{"formula": "orthorhombic K₂SrMgI₆ (potassium strontium magnesium iodide)", "sg": "Cmc2₁", "case": "temperature: 300", "xc": "Boltzmann equation in PET-MAD, on a structure that the potential relaxed and DFT didn't", "average phonon thermal conductivity at 300 K from Boltzmann transport with an ML potential [W/m-K]": 0.22, "lattice thermal conductivity along the most conductive direction at 300 K from the Boltzmann transport equation with a machine-learned potential [W/m-K]": 0.26, "lattice thermal conductivity along the least conductive direction at 300 K (BTE, machine-learned potential) [W/m-K]": 0.20, "κ_L anisotropy (max/min) at 300 K from the phonon BTE with an ML potential": 1.35, "average lattice thermal conductivity without isotope scattering at 300 K from the Boltzmann transport equation with a machine-learned interatomic potential [W/m-K]": 0.23, "mean ratio of phonon linewidth to phonon frequency at 300 K from the Boltzmann equation with MLIP force constants [%]": 7.8}